Calculated properties

Task: estimate the hybrid DFT (HSE06) result for the (10-10) SiSn surface (P-3m1, No. 164) (3.7-Å-thick slab passivated with hydrogen).
Answer: calculated direct gap E_g,dir 2.337 eV and E_surf with the bulk solid and H2 molecules as reference states 0.208 J/m²

Task: estimate the DFT (r2SCAN) result for the (110) surface of La2NiSn4 (Amm2) (6.4 Å film).
Answer: mean density of states in a window of roughly ±0.2 eV centred on E_F 0.392 states/eV per atom

Task: estimate the DFT (r2SCAN) result for Cl replacing Te in MgTe (F-43m, No. 216) (1/16 substitution).
Answer: length of lattice vector a 6.445 Å, average nearest-neighbor distance at the 4-coordinate dopant site 2.708 Å and atomic volume change ΔΩ/Ω_0 -0.948 %

Task: estimate the DFT (LDA) result for In replacing Zn in Mg2ZnS3 (Cc, No. 9) (1/6 substitution) (remark: doubtful: the moment doesn't fit the electron count, so bands are partly filled on this k-mesh).
Answer: cell spin magnetic moment 0.889 Bohr magnetons and maximum spin magnetic moment on a single atom 0.377 Bohr magnetons

Task: estimate the hybrid DFT (HSE06) result for Li4Tl2ICl5 (I-42m, No. 121).
Answer: calculated band-gap energy 4.44 eV

Q: What does DFT (r2SCAN) give for In replacing Sn in La3RhAl3Sn2 (P31m, No. 157) (1/6 substitution)?
A: The substitutional energy is 0.49 eV.

Task: estimate the PBEsol+SOC result for Mn substituting for Pt in PtN2 (Pa-3) (1 in 16).
Answer: cell spin magnetic moment 2.995 Bohr magnetons, maximum spin magnetic moment on a single atom 2.985 Bohr magnetons and magnitude of the largest atomic orbital magnetic moment 0.007 Bohr magnetons

Task: estimate the MVS result for the (100) CaIrPtSi2 surface (P4/nmm, No. 129) (8.2 Å thick film).
Answer: mean density of states in a window of roughly ±0.2 eV centred on E_F 0.449 states/eV per atom

Task: estimate the HSE12s result for the (100) Cs2MoOCl5 surface (I4mm, No. 107) (14.3 Å thick film).
Answer: net magnetic moment μ 0.11 μB/atom

Task: estimate the hybrid DFT (HSE06) result for a neutral vacant Pd site (site 1 of 5) in ZrPd14Sn (P4/mmm, No. 123) (pure-element reservoirs, 32-atom supercell) (remark: doubtful: it includes the strain energy of another functional's geometry).
Answer: energy of formation 1.73 eV

Q: What does DFT (r2SCAN) give for Bi replacing Se in FrLiHgSe2 (I-4m2, No. 119) (1/10 substitution)?
A: The cell spin magnetic moment is 1 Bohr magnetons and the maximum spin magnetic moment on a single atom is 0.368 Bohr magnetons.

Q: What does DFT (r2SCAN) give for Lu2ScCuO6 (P-1, No. 2)?
A: The Lu3CuO6–Sc3CuO6 mixing energy (P-1 endmembers as reference) is -8.633 meV atom⁻¹.

Q: What does hybrid DFT (HSE06) give for a neutral vacant Zn site in Ca4Cu3Zn (Pmm2, No. 25) (32 atoms/cell)?
A: The mean density of states in a window of roughly ±0.4 eV centred on E_F is 0.509 states/eV per atom.

Q: What does r2SCAN+SOC give for the (010) Y6P5As surface (C2/m, No. 12) (11.9 Å thick film)?
A: The calculated band-gap energy is 0.00 eV.

Q: What does GAM give for a neutral vacant Mg site (2-fold site) in Mg7Au2In (I4/mmm, No. 139) (pure-element reservoirs, 50-atom supercell) (remark: doubtful: a label or description may not fit the structure that was computed)?
A: The energy of formation is 0.90 eV.

Q: What does AM05 give for a neutral vacant S site (6-fold site) in β-CsBiS2 (P21/c, No. 14) (pure-element reservoirs, 32-atom supercell) (remark: doubtful: it includes the strain energy of another functional's geometry)?
A: The energy of formation is 1.47 eV.